Calculated properties

WMo₆ (No. 12) by PET-OMAD-S (machine-learned potential) (remark: without LO-TO splitting) → highest-frequency Γ mode without LO–TO splitting 250 cm⁻¹
HfTiSi₄ (No. 22) by MACE-MPA-0 (machine-learned potential) (remark: without LO-TO splitting) → highest-frequency Γ mode without LO–TO splitting 334 cm⁻¹
InGaNAs (No. 160) by PET-OMat-S (machine-learned potential) (remark: without LO-TO splitting) → highest-frequency Γ mode without LO–TO splitting 520 cm⁻¹
KEuAu₂Al₂ (No. 8) by MACE-MPA-0 (machine-learned potential) (remark: without LO-TO splitting) → highest-frequency Γ mode without LO–TO splitting 241 cm⁻¹